Calculated properties

DD-PBE0 gives N on O's site in amorphous In-Ga oxide (In:Ga = 1:5) (mean over sites) (remark: a learned potential made the glass; not checked against measurements, and a related check on crystals missed) an E_CBM - E(+1/-1) of 1.72 eV and an E(+1/-1) - E_VBM of 2.62 eV.

hybrid DFT (HSE06) predicts that a single H trapped at an O vacancy in amorphous In–Ta–O with an In:Ta cation ratio of 5:1 (site average) (remark: a learned potential made the glass; not checked against measurements; the RPA puts such levels lower in energy; single trapped electrons weren't searched, and may be lower in hybrids; at some sites another trap is over 1 eV lower) has an E_CBM - E(+1/-1) of -0.67 eV and an energy of the conduction band minimum relative to the (+1/-1) transition level, after any downhill hop at each charge of -0.81 eV.

DFT (r2SCAN) predicts that the O-site F dopant in a-InGaZnO4 (3 K/ps quench) (O site, original bond lengths Zn–O 1.96 Å, Ga–O 2.02 Å, In–O 2.19 and 2.26 Å) (remark: a learned potential made the glass; not checked against measurements; one site in one model; one of its charges may have a lower form; in a larger cell the conduction band may take its electrons) has an E_CBM - E(+1/-1) of -0.86 eV.

DD-PBE0 predicts that F on O's site in amorphous In-Zn oxide (In:Zn = 1:3) (mean over sites) (remark: a learned potential made the glass; not checked against measurements; some sites trap no further electrons; some of its traps are shallow in r2SCAN, and may ionise in a larger cell) has an E_CBM - E(+1/-1) of -1.03 eV.

DFT (r2SCAN) predicts that interstitial H in amorphous In-W-Zn oxide (In:W:Zn = 3:1:2) (155-atom sample no. 2) (remark: a learned potential made the glass; not checked against measurements; the RPA puts such levels lower in energy) has a level depth EC − ε(+1/-1) with each charge at its own most stable site (charge -1 limited to the hydride form) of -0.43 eV and an EC − ε(+1/-1) with each charge state at its lowest-energy site of 0.00 eV.

DD-PBE0 predicts that (O2)_i in amorphous In–Ga–Zn–O (In:Ga:Zn = 2:1:1) (located by a void, where at net charge 0 it sits as triplet molecular O2, one end forming a 2.56 Å In–O bond and the other O free of metal bonds) (remark: a learned potential made the glass; not checked against measurements, and a related check on crystals missed; one site in one model) has an E_CBM - E(0/-2) of 1.01 eV, an E_CBM - E(0/-1) of 1.16 eV and an E_CBM - E(-1/-2) of 0.85 eV.

DD-RSH-CAM gives interstitial Al in Si2ON2 (Cmc21) (remark: a lower state may be missing; the host's gap may be too wide; this method missed its lab check) an E_CBM - E(-2/-3) of 1.41 eV.

HISS gives a single H trapped at an O vacancy in amorphous In–Sn–O with an In:Sn cation ratio of 5:1 (site average) (remark: a learned potential made the glass; not checked against measurements; some of its traps are shallow in r2SCAN, and may ionise in a larger cell; leaves out sites that trap nothing; at some sites another trap is over 1 eV lower) an E_CBM - E(+1/-1) of -0.91 eV and an energy of the conduction band minimum relative to the (+1/-1) transition level, after any downhill hop at each charge of -1.05 eV.